Calculated properties

## Y5SiSe5 (C2/m), (010) surface, 8.5 Å film
PET-MAD-S 1.6 (machine-learned potential) results
surface energy: 0.56 J/m²

## Rb2CrCl4(100) surface (I4/mmm, no. 139), 9.9 Å thick film
r2SCAN results
surface energy: 0.21 J/m²

## Y2GeSb (Cmcm), (001) surface, 8.2 Å film
SG4 results
remark: doubtful: it includes the strain energy of another functional's geometry
surface energy: 1.19 J/m²

## Ta5Mo4(110) surface (I4/mmm, no. 139), 13.6 Å thick film
PBEsol results
surface energy: 2.86 J/m²

## InTeS(110) surface (P21/c, no. 14), 8.4 Å thick film
HSE12 results
remark: doubtful: it includes the strain energy of another functional's geometry
surface energy: 0.29 J/m²

## Zr4Sn2CN(11-20) surface (P-3m1, no. 164), 8.3 Å thick film
r2SCAN+rVV10+SOC results
remark: doubtful: it includes the strain energy of another functional's geometry
surface energy: 1.96 J/m²

## orthorhombic SrNbO3(100) surface, 5.7 Å thick film
PBEsol results
surface energy: 1.27 J/m²

## hcp Ru(10-11) surface, 8.2 Å thick film
HSEsol results
remark: doubtful: it includes the strain energy of another functional's geometry
surface energy: 3.62 J/m²

## SnSeTe(110) surface (C2/m, no. 12), 3.8 Å thick film
TM results
remark: doubtful: it includes the strain energy of another functional's geometry
surface energy: 0.14 J/m²

## CaCuO2(110) surface (Cmmm, no. 65), 8.1 Å thick film
HSE06 results
remark: doubtful: it includes the strain energy of another functional's geometry
surface energy: 1.28 J/m²

## CaMgIn(001) surface (Pnma, no. 62), 4.4 Å thick film
AM05 results
remark: doubtful: it includes the strain energy of another functional's geometry
surface energy: 0.84 J/m²

## BaPt4Si4(100) surface (I4/m, no. 87), 12.7 Å thick film
MACE-MPA-0 (machine-learned potential) results
surface energy: 1.17 J/m²